First-principles data

Crystal  Case  Functional  Remark  Segregation energy at the most favourable site relative to the corresponding bulk CuAl<sub>2</sub> site, negative if bound [eV]
Cl substituting for Al at the (211) twin boundary in θ-CuAl2  solute coverage 1.36 atoms/nm²  RPBE  not checked against measurements; may include another fault beside the boundary  -0.69